Calculated properties

clean m-HfO2(001), surface O atom (bonded to 3 Hf; 2.7 Å below the adsorbate-free surface's top heavy atom) beside intact adsorbed Cl2, coverage 0.95 per nm² by r2SCAN on r2SCAN+rVV10 geometries (remark: the surface is metastable, as it has a lower form; partly dissociated, with a bond stretched by over 18%; at best metastable, as a reacted form is lower; a bond of the surface opens) => Bader atomic charge q(O) in the electronic ground state -1.30 e, Bader charge on core-ionised O, counting the hole's positive charge -0.79 e